First-principles data

GGA-PBEsol run on Na6OSe2 (P-3m1) finished: harmonic mean of the directional hole effective masses = 0.601 m_e, polycrystalline shear modulus in the Voigt-Reuss-Hill approximation = 19.62 GPa, Hill Young's modulus EH = 48.49 GPa, elastic stiffness coefficient c11 = 55.38 GPa, elastic stiffness coefficient c12 = 15.45 GPa
r²SCAN run on AuBC4N4 (P-43m) (remark: doubtful) finished: harmonic mean of the directional hole effective masses = 3.096 m_e
r²SCAN run on ThLi2GeSe4 (P2/m, #10) finished: harmonic mean of the directional hole effective masses = 0.344 m_e
GGA-PBEsol run on CdSr2O3 (I4/mmm, #139) (remark: doubtful) finished: harmonic mean of the directional hole effective masses = 1.239 m_e
r2SCAN+D3(BJ) run on InAgSiTe4 (I-4, #82) finished: harmonic mean of the directional hole effective masses = 0.372 m_e
r²SCAN run on aluminum monoxycarbide (I-42d, #122) finished: harmonic mean of the directional hole effective masses = 1.317 m_e
GGA-PBEsol run on Be2C3 (Pnnm, #58) (remark: doubtful) finished: harmonic mean of the directional hole effective masses = 0.920 m_e
r²SCAN run on La4Ba3O9 (R32, #155) finished: harmonic mean of the directional hole effective masses = 2.302 m_e
r2SCAN+D3(BJ) run on RbOsF6 (R-3m) (remark: doubtful) finished: harmonic mean of the directional hole effective masses = 6.508 m_e
DFT-LDA run on InB4N5 (I-4m2) (remark: doubtful) finished: harmonic mean of the directional hole effective masses = 0.928 m_e
GGA-PBEsol run on Pb2Zn4Se4TeS (Cm, #8) finished: harmonic mean of the directional hole effective masses = 0.589 m_e, polycrystalline shear modulus in the Voigt-Reuss-Hill approximation = 10.29 GPa, Hill Young's modulus EH = 27.51 GPa, ν (Hill average) = 0.336, vL (polycrystal) = 2.656 km s⁻¹
r²SCAN run on BeMg3SeTe3 (Pmm2, #25) (remark: doubtful) finished: harmonic mean of the directional hole effective masses = 0.532 m_e